Calculations on TaRu2In [Fm-3m] with HSE06 (remark: doubtful) yield a calculated band gap of 0.41 eV.